compound; system; method; remark; intrinsic coercive field for forward switching, from the steepest slope of the energy path [MV/cm]; intrinsic coercive field from max. dE/dP along the path, backward switching [MV/cm]
polar orthorhombic (Pca21) Hf0.5Zr0.5O2 with La on 12.5% of the cation sites and Ta on 12.5% of the cation sites; stress-free, one quasi-random Hf12Zr12La4Ta4O64 cell, uniform polarization reversal with oxygen crossing the cation planes, through Pbcm; DFT-LDA; "the same calculation in r2SCAN+rVV10 missed its lab check; the polar phase is strongly distorted; real films switch at far lower fields"; 12.8; 16.4
polar Pca2₁ phase of ZrO2 with 12.5 cat.% Ta and N on 6.25% of anion sites; unstressed, one Zr28Ta4O60N4 SQS, uniform polarization inversion, polar → tetragonal → reversed polar; DFT-LDA; "the same calculation in r2SCAN+rVV10 missed its lab check; real films switch at far lower fields"; 10.5; 12.5
polar orthorhombic (Pca21) Hf0.5Zr0.5O2 with Ca on 3.12% of the cation sites, compensating vacancies on 1.56% of the O sites and uncompensated vacancies on 1.56% of the O sites; stress-free, one quasi-random Zr16Hf15CaO62 cell, uniform polarization reversal through the tetragonal structure; DFT (PBEsol); "the same calculation in r2SCAN+rVV10 missed its lab check; real films switch at far lower fields"; 8.7; 9.3
polar orthorhombic (Pca21) ZrO2 with Ga on 3.12% of the cation sites and Ta on 3.12% of the cation sites; fully relaxed, one Zr30GaTaO64 SQS, uniform shift-across (SA) switching path through Pbcm, O passing through the cation planes; r2SCAN+rVV10; "this method missed its lab check; real films switch at far lower fields"; 12.5; 12.4
polar orthorhombic (Pca21) ZrO2 with Mn on 3.12% of the cation sites and compensating vacancies on 1.56% of the O sites; stress-free, one quasi-random Zr31MnO63 cell, uniform polarization reversal through the tetragonal structure; DFT-LDA; "the same calculation in r2SCAN+rVV10 missed its lab check; real films switch at far lower fields"; 8.5; 7.1
polar orthorhombic (Pca21) HfO2 with Al on 6.25% of the cation sites and Ta on 6.25% of the cation sites; stress-free, one SQS (Hf28Al2Ta2O64), homogeneous switching, polar layers become spacers and spacers become polar; DFT-LDA; "the same calculation in r2SCAN+rVV10 missed its lab check; real films switch at far lower fields"; 15.9; 14.1
Pca21-phase Hf0.5Zr0.5O2 doped with 3.12% Y and 3.12% Sc (cation-site basis) and containing 1.56% compensating O vacancies (O-site basis); unstressed, one Hf15Zr15YScO63 SQS, uniform polarization inversion, polar → tetragonal → reversed polar; r2SCAN+rVV10; "this method missed its lab check; real films switch at far lower fields"; 11.5; 10.5
polar orthorhombic Hf0.5Zr0.5O2 (space group 29) with cation-site La at 6.25% and compensating O vacancies on 1.56% of the O sublattice; Hf15Zr15La2O63 SQS (one configuration), (111) film strained biaxially by -1%, collective polarization reversal, anions crossing the cation planes, Pbcm-mediated; DFT (PBEsol); "the same calculation in r2SCAN+rVV10 missed its lab check; real films switch at far lower fields"; 16.3; 15.7
polar orthorhombic (Pca21) ZrO2 with Gd on 12.5% of the cation sites and Nb on 12.5% of the cation sites; unstressed, one Zr24Gd4Nb4O64 SQS, uniform polarization inversion, polar → tetragonal → reversed polar; DFT-LDA; "the same calculation in r2SCAN+rVV10 missed its lab check; real films switch at far lower fields"; 8.0; 7.7
GaN (wurtzite), Sc content 41.7% of cation sites; ε = -1% (biaxial), (0001) film, Ga28Sc20N48 SQS supercell, collective wurtzite-to-wurtzite inversion via the layered-hexagonal geometry; r2SCAN meta-GGA; "the same calculation in r2SCAN+rVV10 missed its lab check; real films switch at far lower fields"; 25.5; 25.3
polar orthorhombic HfO2 containing Sn on 6.25% of cation sites and uncompensated V_O on 1.56% of O sites; unstressed, one Hf30Sn2O63 SQS, uniform polarization inversion, polar → tetragonal → reversed polar; DFT-LDA; "the same calculation in r2SCAN+rVV10 missed its lab check; the tetragonal structure is distorted; real films switch at far lower fields"; 16.5; 12.2
wurtzite AlN with Zn on 12.5% of the cation sites and compensating vacancies on 4.17% of the N sites; zero external stress, single Al42Zn6N46 SQS cell, concerted ferroelectric switching via layered hexagonal geometry; DFT-LDA; "the same calculation in r2SCAN+rVV10 missed its lab check; real films switch at far lower fields"; 26.9; 25.5
Ge-doped polar orthorhombic ZrO2 (Pca2₁) with Ge on 6.25% of cation sites; (111)-oriented film at 0% epitaxial strain, biaxial, one Zr30Ge2O64 special quasirandom structure, uniform switching through the t-phase; DFT (PBEsol); "the same calculation in r2SCAN+rVV10 missed its lab check; real films switch at far lower fields"; 8.5; 7.2
Zr-doped polar orthorhombic HfO2 (Pca2₁) with Zr on 25% of cation sites; stress-free, one SQS (Hf24Zr8O64), homogeneous switching, polar layers become spacers and spacers become polar; DFT-LDA; "the same calculation in r2SCAN+rVV10 missed its lab check; another path to the same state is lower; real films switch at far lower fields"; 22.6; 22.4
Mg/Ta co-substituted wurtzite GaN with cation-site fractions of 25% Mg and 12.5% Ta; zero external stress, single Ga30Mg12Ta6N48 SQS cell, concerted ferroelectric switching via layered hexagonal geometry; r2SCAN+rVV10; "this method missed its lab check; real films switch at far lower fields"; 22.4; 21.5
polar orthorhombic (Pca21) ZrO2 with Al on 6.25% of the cation sites and compensating vacancies on 1.56% of the O sites; (001) film at -1% biaxial strain, one quasi-random Zr30Al2O63 cell, uniform polarization reversal with oxygen crossing the cation planes, through Pbcm; r2SCAN+rVV10; "this method missed its lab check; real films switch at far lower fields"; 16.1; 11.6
polar Pca2₁ phase of Hf0.5Zr0.5O2 with 6.25 cat.% Ta and N on 3.12% of anion sites; stress-free, one SQS (Hf15Zr15Ta2O62N2), homogeneous switching, polar layers become spacers and spacers become polar; DFT (PBEsol); "the same calculation in r2SCAN+rVV10 missed its lab check; another path to the same state is lower; real films switch at far lower fields"; 15.1; 13.6
polar Pca2₁ phase of HfO2 with 12.5 cat.% Ta and N on 6.25% of anion sites; fully relaxed, one Hf28Ta4O60N4 SQS, uniform shift-across (SA) switching path through Pbcm, O passing through the cation planes; r2SCAN+rVV10; "this method missed its lab check; real films switch at far lower fields"; 16.9; 17.3
polar orthorhombic (Pca21) ZrO2 with Sn on 6.25% of the cation sites and uncompensated vacancies on 1.56% of the O sites; stress-free, one quasi-random Zr30Sn2O63 cell, uniform polarization reversal with the polar and spacer layers swapping roles; r2SCAN+rVV10; "this method missed its lab check; real films switch at far lower fields"; 8.5; 6.8
polar orthorhombic (Pca21) ZrO2 with Ti on 6.25% of the cation sites; (001) film at +3% biaxial strain, one quasi-random Zr30Ti2O64 cell, uniform polarization reversal with oxygen crossing the cation planes, through Pbcm; r2SCAN+rVV10; "this method missed its lab check; real films switch at far lower fields"; 14.2; 14.1
polar orthorhombic Hf0.5Zr0.5O2 (space group 29) with cation-site Y at 6.25% and compensating O vacancies on 1.56% of the O sublattice; Hf15Zr15Y2O63 SQS (one configuration), (001) film strained biaxially by +3%, collective polarization reversal, anions crossing the cation planes, Pbcm-mediated; DFT (PBEsol); "the same calculation in r2SCAN+rVV10 missed its lab check; real films switch at far lower fields"; 16.3; 15.2
GaN (wurtzite), Lu content 16.7% of cation sites; ε = +2% (biaxial), (0001) film, Ga40Lu8N48 SQS supercell, collective wurtzite-to-wurtzite inversion via the layered-hexagonal geometry; DFT-LDA; "the same calculation in r2SCAN+rVV10 missed its lab check; real films switch at far lower fields"; 29.4; 29.8
Pca21-phase HfO2 doped with 6.25% Y and 3.12% Ti (cation-site basis) and containing 1.56% compensating O vacancies (O-site basis); stress-free, one SQS (Hf29Y2TiO63), homogeneous switching, polar layers become spacers and spacers become polar; r2SCAN meta-GGA; "the same calculation in r2SCAN+rVV10 missed its lab check; another path to the same state is lower; real films switch at far lower fields"; 14.9; 11.7
polar orthorhombic (Pca21) ZrO2 with Ce on 6.25% of the cation sites; (001) film at -3% biaxial strain, one quasi-random Zr30Ce2O64 cell, uniform polarization reversal with the polar and spacer layers swapping roles; r2SCAN meta-GGA; "the same calculation in r2SCAN+rVV10 missed its lab check; real films switch at far lower fields"; 9.6; 9.6
polar orthorhombic HfO2 (space group 29) with cation-site Al at 6.25% and compensating O vacancies on 1.56% of the O sublattice; (001)-oriented film at -3% epitaxial strain, biaxial, one Hf30Al2O63 special quasirandom structure, uniform switching through the t-phase; r2SCAN meta-GGA; "the same calculation in r2SCAN+rVV10 missed its lab check; real films switch at far lower fields"; 15.4; 14.0
GaN (wurtzite), Sc content 20.8% of cation sites; zero external stress, single Ga38Sc10N48 SQS cell, concerted ferroelectric switching via layered hexagonal geometry; r2SCAN meta-GGA; "the same calculation in r2SCAN+rVV10 missed its lab check; real films switch at far lower fields"; 29.4; 29.4
polar orthorhombic Hf0.5Zr0.5O2 (space group 29) with cation-site Ca at 3.12% and compensating O vacancies on 1.56% of the O sublattice; (111) film, -1% biaxial strain, Zr16Hf15CaO63 SQS cell, homogeneous polarization switching with polar and spacer layers interchanged; DFT-LDA; "the same calculation in r2SCAN+rVV10 missed its lab check; real films switch at far lower fields"; 9.3; 8.4
wurtzite AlN with substitutional Hf (4.17% of cations) and substitutional C (4.17% of anions); zero external stress, single Al46Hf2C2N46 SQS cell, concerted ferroelectric switching via layered hexagonal geometry; DFT-LDA; "the same calculation in r2SCAN+rVV10 missed its lab check; real films switch at far lower fields"; 24.9; 23.5
Mg/Nb co-substituted wurtzite GaN with cation-site fractions of 8.33% Mg and 4.17% Nb; zero external stress, single Ga42Mg4Nb2N48 SQS cell, concerted ferroelectric switching via layered hexagonal geometry; r2SCAN+rVV10; "this method missed its lab check; real films switch at far lower fields"; 33.6; 34.7
polar orthorhombic ZrO2 (space group 29) with cation-site Mn at 6.25% and compensating O vacancies on 3.12% of the O sublattice; stress-free, one SQS (Zr30Mn2O62), homogeneous switching, polar layers become spacers and spacers become polar; DFT (PBEsol); "the same calculation in r2SCAN+rVV10 missed its lab check; real films switch at far lower fields"; 7.9; 3.2
polar Pca2₁ phase of Hf0.5Zr0.5O2 with 6.25 cat.% Nb and N on 3.12% of anion sites; fully relaxed, one Hf15Zr15Nb2O62N2 SQS, uniform shift-across (SA) switching path through Pbcm, O passing through the cation planes; DFT-LDA; "the same calculation in r2SCAN+rVV10 missed its lab check; real films switch at far lower fields"; 16.4; 16.3
polar orthorhombic HfO2 (space group 29) with cation-site Mn at 6.25% and compensating O vacancies on 3.12% of the O sublattice; fully relaxed, one Hf30Mn2O62 SQS, uniform shift-across (SA) switching path through Pbcm, O passing through the cation planes; DFT (PBEsol); "the same calculation in r2SCAN+rVV10 missed its lab check; real films switch at far lower fields"; 17.6; 17.6